* Sc3Au2Al4 (C2/m), on the lattice of Sc3Au2Ga4: PBEsol average DOS within approximately ±0.2 eV of the Fermi level 0.614 states/eV per atom
* Fe4Ni2CdGa (P-4m2): r2SCAN-L average DOS within approximately ±0.2 eV of the Fermi level 0.722 states/eV per atom, degree of spin polarisation around EF -42.95 %, largest local spin magnetic moment μ_spin 2.757 μ_B
* ZrTaSTe3 (P3m1), -3% isotropic strain within the (0001) plane: LDA average DOS within approximately ±0.2 eV of the Fermi level 0.656 states/eV per atom
* Nb5Mn4Co (P4/mmm): r2SCAN average DOS within approximately ±0.2 eV of the Fermi level 0.354 states/eV per atom, degree of spin polarisation around EF 20.74 %, largest local spin magnetic moment μ_spin 1.653 μ_B
* Nb2Mn3Mo (R-3m): r2SCAN+rVV10 (remark: doubtful) average DOS within approximately ±0.2 eV of the Fermi level 0.704 states/eV per atom, degree of spin polarisation around EF 32.66 %, largest local spin magnetic moment μ_spin 2.229 μ_B
* Sr2Pd2SiGe5 (Amm2): PBEsol average DOS within approximately ±0.2 eV of the Fermi level 0.348 states/eV per atom
* LiGe2 (R-3m), +3% uniaxial strain along [0001]: r2SCAN average DOS within approximately ±0.2 eV of the Fermi level 0.344 states/eV per atom, average Fermi velocity 6.822 10⁵ m/s, elastic strain energy 2.555 meV atom⁻¹, uniaxial stress σ (positive in tension) 1.596 GPa
* MgHf2C (R3m): r2SCAN average DOS within approximately ±0.2 eV of the Fermi level 0.571 states/eV per atom, average Fermi velocity 3.760 10⁵ m/s, isotropic shear modulus μ (Hill approximation) 35.98 GPa, VRH Young's modulus 96.78 GPa, second-order elastic constant C11 234.4 GPa, second-order elastic constant C12 81.00 GPa
* Co6BSn2 (P-62m), on the lattice of Co6BGe2: MVS average DOS within approximately ±0.2 eV of the Fermi level 0.950 states/eV per atom, degree of spin polarisation around EF -73.69 %, largest local spin magnetic moment μ_spin 1.286 μ_B
* Cd2Zn3Ga3 (R32), +1% isotropic strain within the (0001) plane: r2SCAN+D3(BJ) (remark: doubtful) average DOS within approximately ±0.2 eV of the Fermi level 0.320 states/eV per atom
* LaCu5 (F-43m): AM05 average DOS within approximately ±0.2 eV of the Fermi level 0.481 states/eV per atom
* MgSc2Pb2 (P4/mbm): optPBE-vdW average DOS within approximately ±0.2 eV of the Fermi level 0.542 states/eV per atom
* Fe5Si (P-3m1): PBEsol+SOC average DOS within approximately ±0.2 eV of the Fermi level 0.786 states/eV per atom, largest local spin magnetic moment μ_spin 2.320 μ_B, maximum magnitude of the site-projected orbital moment 0.044 μ_B
* In3As2Sb (Immm), (001) biaxial strain, ε∥ = +3%, ε⊥ = 0: LDA average DOS within approximately ±0.2 eV of the Fermi level 0.584 states/eV per atom, elastic strain energy 18.66 meV atom⁻¹, mean biaxial stress (tension positive) 3.889 GPa
* LaNi2AsN (Cmcm), +1.5% shear strain between [001] and [010]: r2SCAN average DOS within approximately ±0.2 eV of the Fermi level 0.664 states/eV per atom, elastic strain energy 0.758 meV atom⁻¹, shearing stress 1.108 GPa
* Ta3VCo2 (Fmm2), uniaxial [001] strain of +1%: PBEsol average DOS within approximately ±0.2 eV of the Fermi level 0.912 states/eV per atom, elastic strain energy 0.900 meV atom⁻¹, uniaxial stress σ (positive in tension) 1.939 GPa
* TaPdHg2 (P4/mmm): HSE06 average DOS within approximately ±0.2 eV of the Fermi level 0.650 states/eV per atom, average Fermi velocity 5.424 10⁵ m/s
* PbHg2Te3 (P-3m1), at p = 3 GPa: TM average DOS within approximately ±0.2 eV of the Fermi level 0.285 states/eV per atom
* Ti2MoIr2CoAl2 (P-4m2): PBEsol average DOS within approximately ±0.2 eV of the Fermi level 0.754 states/eV per atom, degree of spin polarisation around EF 0.81 %, isotropic shear modulus μ (Hill approximation) 91.28 GPa, VRH Young's modulus 240.4 GPa, second-order elastic constant C11 352.1 GPa, second-order elastic constant C12 121.6 GPa
* Mg3Pt2Cd2 (R-3m): HSE06 average DOS within approximately ±0.2 eV of the Fermi level 0.307 states/eV per atom
* Co3Ga (Pm-3m), -1% isotropic strain within the (001) plane: r2SCAN average DOS within approximately ±0.2 eV of the Fermi level 1.297 states/eV per atom, average Fermi velocity 2.134 10⁵ m/s, degree of spin polarisation around EF -74.21 %, largest local spin magnetic moment μ_spin 1.664 μ_B
* ZrNi2As2 (I4/mmm): LDA average DOS within approximately ±0.2 eV of the Fermi level 0.530 states/eV per atom
* Heusler Ni2CuSn: r2SCAN average DOS within approximately ±0.2 eV of the Fermi level 0.518 states/eV per atom, average Fermi velocity 6.493 10⁵ m/s
* WAu4 (I4/m): r2SCAN-L (remark: doubtful: the average over energy may be far from the value at the Fermi level itself, and can even change the other way) average DOS within approximately ±0.2 eV of the Fermi level 0.948 states/eV per atom
* Au (I4/mmm): LDA average DOS within approximately ±0.2 eV of the Fermi level 0.282 states/eV per atom, average Fermi velocity 13.78 10⁵ m/s
* TiPt2S3Se3 (P3m1): vdW-DF-C09 average DOS within approximately ±0.2 eV of the Fermi level 0.181 states/eV per atom
* TiNb2Ru4Al (R-3m): TM average DOS within approximately ±0.2 eV of the Fermi level 0.358 states/eV per atom
* Co3Pb (Cmcm): LDA average DOS within approximately ±0.2 eV of the Fermi level 1.028 states/eV per atom, degree of spin polarisation around EF -40.00 %, largest local spin magnetic moment μ_spin 1.624 μ_B
* ScPt5Sb (P4/mmm): PBEsol average DOS within approximately ±0.2 eV of the Fermi level 0.165 states/eV per atom, isotropic shear modulus μ (Hill approximation) 77.18 GPa, VRH Young's modulus 205.1 GPa, second-order elastic constant C11 279.9 GPa, second-order elastic constant C12 153.2 GPa, second-order elastic constant C13 166.5 GPa
* In4AlN4Sb (R3m), -1% biaxial strain in the (0001) plane: SOGGA average DOS within approximately ±0.2 eV of the Fermi level 0.161 states/eV per atom
* Cu2Au3Sn (Cmmm): HSE12s average DOS within approximately ±0.2 eV of the Fermi level 0.234 states/eV per atom, isotropic shear modulus μ (Hill approximation) 17.89 GPa, VRH Young's modulus 50.98 GPa, VRH Poisson's ratio 0.425, longitudinal sound speed in the polycrystalline material 3.146 km/s, transverse elastic wave velocity in the polycrystal 1.137 km/s
* Ta5Pt (C2/m): r2SCAN-L average DOS within approximately ±0.2 eV of the Fermi level 0.654 states/eV per atom